DFT results

Al3InGa2As6 [P1]; PBEsol; energy of mixing from In2GaAs3 and Al2GaAs3 in the Imm2 structure: 3.286 meV/atom